Simulation summary

Formula & Space group & Case & Functional & Result \\
\hline
Ti2Ag5 & I4/mmm & +1.5% strain applied along the [100] axis & PBEsol & electronic density of states near the Fermi level (within about 0.2 eV) 0.421 states/eV per atom; strain energy E_s 0.918 meV per atom; axial stress under uniaxial loading (tensile positive) 1.206 GPa \\
V3B2 & P4/mbm & (001)-plane biaxial strain: +1.6%, cell clamped out of plane & HSE06 & electronic density of states near the Fermi level (within about 0.2 eV) 0.244 states/eV per atom \\
B2 PdAl & Pm-3m & +1.6% biaxial strain in the (001) plane, other dimensions held & r2SCAN & electronic density of states near the Fermi level (within about 0.2 eV) 0.305 states/eV per atom; mean Fermi velocity ⟨v_F⟩ 10.95 10⁵ m/s; strain energy E_s 7.509 meV per atom; mean in-plane stress σ_∥ (positive = tensile) 5.168 GPa \\
CrFe2ZnN & P4/mmm & - & r2SCAN & electronic density of states near the Fermi level (within about 0.2 eV) 0.747 states/eV per atom; spin polarization near the Fermi level -45.07 %; largest local spin magnetic moment μ_spin 2.241 μ_B \\
Sc3Zr3VBi2 & P-62m & - & r2SCAN & electronic density of states near the Fermi level (within about 0.2 eV) 0.894 states/eV per atom \\
NbZnI4 & C2/m & - & rev-vdW-DF2 & electronic density of states near the Fermi level (within about 0.2 eV) 0.719 states/eV per atom \\
Hf2TaS5Te & P3m1 & under biaxial strain of +0.8% in the (0001) plane & r2SCAN & electronic density of states near the Fermi level (within about 0.2 eV) 0.354 states/eV per atom \\
Zr2FeIr2CoGa2 & P-4m2 & - & HSE06 & electronic density of states near the Fermi level (within about 0.2 eV) 0.125 states/eV per atom; spin polarization near the Fermi level 96.96 %; modulus of rigidity (Hill average) 95.96 GPa; VRH Young's modulus 247.3 GPa; elastic tensor component C11 336.0 GPa; elastic tensor component C12 102.5 GPa \\
Nb6W & R-3 & - & MS2 & electronic density of states near the Fermi level (within about 0.2 eV) 1.218 states/eV per atom \\
TiCuSiP & P4/nmm & in the unit cell of ZrCuSiP & LDA & electronic density of states near the Fermi level (within about 0.2 eV) 0.282 states/eV per atom \\
Ru2PtPdNi4 & Pmm2 & - & mBEEF & electronic density of states near the Fermi level (within about 0.2 eV) 1.558 states/eV per atom \\
ZrCoNi & Cmcm & on the lattice of TaCoNi & HSE06 & electronic density of states near the Fermi level (within about 0.2 eV) 0.495 states/eV per atom; modulus of rigidity (Hill average) 71.08 GPa; VRH Young's modulus 195.4 GPa; Poisson's ratio (Hill) 0.375; longitudinal sound speed in the polycrystalline material 6.232 km/s; polycrystalline shear wave velocity 2.789 km/s \\
KSnS2 & R-3m & - & LDA & electronic density of states near the Fermi level (within about 0.2 eV) 0.779 states/eV per atom; mean Fermi velocity ⟨v_F⟩ 2.318 10⁵ m/s; modulus of rigidity (Hill average) 18.65 GPa; VRH Young's modulus 49.03 GPa; elastic tensor component C11 63.46 GPa; elastic tensor component C12 29.65 GPa \\
RbTiBr3 & P63/mmc & - & LDA & electronic density of states near the Fermi level (within about 0.2 eV) 0.559 states/eV per atom; spin polarization near the Fermi level 74.48 %; largest local spin magnetic moment μ_spin 1.087 μ_B \\
La4Au3Li & Pmm2 & - & r2SCAN & electronic density of states near the Fermi level (within about 0.2 eV) 0.845 states/eV per atom \\
Fe5Si & P-62m & under biaxial strain of +0.5% in the (0001) plane & r2SCAN & electronic density of states near the Fermi level (within about 0.2 eV) 0.749 states/eV per atom; spin polarization near the Fermi level -57.59 %; largest local spin magnetic moment μ_spin 2.683 μ_B \\